rev-vdW-DF2 run on *MoO₂(NH)Cl → *MoO₂Cl + *NH on β-Mo₂N(001) (Mo/N-terminated) (remark: this method puts whole depositions too far uphill; the program warned about an electronic state) finished: ΔE of reaction with adsorbates at infinite separation = 0.05 eV
r²SCAN+rVV10 run on Si₄₂C₁₀O₆₄ model of amorphous silicon oxycarbide containing 9 at.% carbon and no hydrogen, one CO molecule, at one cell's bottleneck, in a ring of 6 Si, 1 C and 5 O atoms, centred 1.78 Å from the nearest atom of the undisturbed glass, closest contact C to O 2.30 Å, at the transition state (remark: the glass is a bond-switching model; for the intact gas, which may also react with the glass) finished: harmonic vibrational frequency of the guest's highest mode with the glass atoms frozen = 2070 cm⁻¹, 2nd highest harmonic frequency from the guest-only partial Hessian = 400 cm⁻¹, 3rd highest harmonic eigenfrequency of the guest with the glass immobilised = 330 cm⁻¹, guest harm. vib. freq. (4th highest, glass fixed) = 290 cm⁻¹, guest harm. vib. freq. (5th highest, glass fixed) = 260 cm⁻¹
r²SCAN+rVV10 run on hydroxylated α-Al2O3(0001), with 15.3 bridging OH per nm², reaction O-H* + (O)2MoCl3* → (O)3MoCl2* + HCl (later ligand exchange; following O-H* + MoCl5 → O-MoCl4* + HCl and then O-H* + O-MoCl4* → (O)2MoCl3* + HCl; the grafted Mo is bonded to two O and one OH of the surface), 1.37 nm² cell finished: formed Mo-O bond length in the final state (FS) = 1.88 Å
rev-vdW-DF2//r²SCAN+rVV10 run on aluminum (100) surface, bare before adsorption, with 18.9 × 10¹⁴ F atoms/cm² adsorbed, lateral cell area of 1.27 nm² (remark: a rebuilt layer, which a real surface needn't reach; r2SCAN+rVV10 missed its lab check on level shifts) finished: Φ = 4.88 eV, work function change upon surface modification = 0.44 eV
PBE0-D3(BJ)//ωB97X-D3(BJ) run on gas-phase dissociation Ge(O)Me → GeMe + O (remark: not checked against measurements) finished: energy required to break the bond at T = 0 K = 4.56 eV
r²SCAN+rVV10 run on substrate-free HfO₂ film 6 cation layers thick, cut parallel to the (110) plane of the tetragonal P42/nmc crystal, indexed with a = 3.6 Å, b = 3.6 Å, c = 5.2 Å, coverage of 1 HF per 26 Å² on each surface (remark: not checked against measurements; it may have no barrier to the lower form; only metastable) finished: mean cation–OH bond distance for 2-fold coordinated OH at the surface = 2.20 Å, mean QTAIM charge of surface OH with 2 nearest-neighbour cations = -0.68 e
DFT-r2SCAN run on Ru (P6₃/mmc, No. 194), freestanding 0.94-nm-diameter nanowire oriented along the [2-1-10] direction, 14 atoms in one repeat length finished: bond deficit of the ideal cut normalised to the bulk bond count (r_cut = 3.17 Å) = 25 %, fraction of undercoordinated atoms in the ideal bulk-cut structure = 71 %
BEEF-vdW on rescaled rev-vdW-DF2 geometries run on O in place of one Mo atom 1.1 Å below the Si-terminated tetragonal MoSi2(112) surface, O relaxes off the site (remark: the same calculation in rev-vdW-DF2 missed its lab check on pure metals; metastable, as the impurity lies over 1 eV lower away from the site) finished: reaction energy for substituting O for Mo, consuming H₂O(g) and releasing H₂(g) and Mo(s) = 2.94 eV, segregation energy E_seg with respect to the same type of site at a depth of 5.0 Å (negative if this site is favoured) = -1.13 eV
DFT-HSE06 run on (Zn, Hf)-codoped w-Al₀.₇₅Sc₀.₂₅N with Zn on 4.17% and Hf on 4.17% of cation sites, zero stress, one Al₃₂Sc₁₂Hf₂Zn₂N₄₈ special quasirandom structure (SQS) finished: static dielectric constant in the c-plane, strain-clamped = 9.25, static dielectric constant parallel to c at constant strain, ε_∥^S = 12.58
r²SCAN+rVV10 on rescaled rev-vdW-DF2 geometries run on atomic carbon occupying a subsurface interstice of cobalt/silicon-terminated CoSi₂(110), energetically most favourable site 2.15–4.3 Å into the slab, at 1.2 C atoms per square nanometre (remark: the same calculation in rev-vdW-DF2 missed its lab check on pure metals; metastable, as a structure with a displaced host atom lies lower) finished: C absorption energy relative to CH₄(g) − 2 H₂(g) (negative if exothermic) = 4.12 eV, energy relative to the C adatom = 1.71 eV
LAK on r²SCAN geometries run on amorphous InGaZnO4, O atom (neighbours Ga at 1.81 Å (which has 4 O), Zn at 1.95 Å (4 O), In at 2.06 Å (4 O); 2.67 Å from the defect) at an O vacancy (charge +1; the missing O was bonded to 2 In and 1 Zn; nearest metals In at 1.9 Å, In at 1.9 Å, Zn at 2.9 Å, Zn at 3.4 Å and Ga at 3.6 Å) (remark: a learned potential made the glass; this form is never the stable one in HSE06) finished: s-projected atomic spin population (PAW sphere) = 0.005 electrons, p-electron spin moment of the atom within its PAW sphere = 0.071 electrons
BEEF-vdW on rescaled rev-vdW-DF2 geometries run on outdiffusion of atomic fluorine at the aluminum/rhodium-terminated RhAl(110) surface, 1.3 F atoms/nm², from its most stable site 2.15 to 4.3 Å deep to that on the surface (remark: not checked against measurements) finished: overall electronic energy barrier (w/o ZPVE) = 0.38 eV